Crystal & Space group & Theory & Lightness in the CIE L*a*b* color space & a* value & Color parameter b* & CIE 1976 a,b chroma \\
\hline
Ti4CoZn & P4/mmm & r²SCAN & 81 & -1 & 5 & 6 \\
CaCuP & P-6m2 & r²SCAN & 70 & -2 & -5 & 5 \\
Ti2CuZn & P4/mmm & r²SCAN & 75 & -3 & -1 & 3 \\
Hf3PdZn2 & P4mm & r²SCAN & 77 & 2 & -2 & 3 \\
Rh2IrGa3 & P4/mmm & r²SCAN & 74 & -1 & -1 & 1 \\
ScNbMo14 & Cmmm & r²SCAN & 82 & 2 & 1 & 2 \\
Au2SnP2 & Cmcm & r²SCAN & 76 & -4 & 3 & 5 \\
La3PdAl3Ge2 & P-62m & r²SCAN & 79 & 0.00 & 2 & 2 \\